DFT results

Task: estimate the SCAN result for Co3Si (Pm-3m, No. 221).
Answer: formation energy -0.23 eV/atom